{"formula": "MgCl₂", "case": "isolated sheet, 2L, parallel orientation, Cl eclipsing Cl", "xc": "HSEsol", "electron affinity [eV]": 2.01}
{"formula": "Hf₂N₂IBr", "case": "isolated sheet", "xc": "LDA", "remark": "doubtful", "electron affinity [eV]": 4.61}
{"formula": "InGaS₂", "case": "isolated sheet, 2L, parallel orientation, S eclipsing S", "xc": "r2SCAN+D3(BJ)", "remark": "doubtful", "electron affinity [eV]": 4.02}
{"formula": "InSe", "case": "isolated sheet, untwisted bilayer, Se facing a hollow of the other layer", "xc": "PBE+D4", "electron affinity [eV]": 4.61}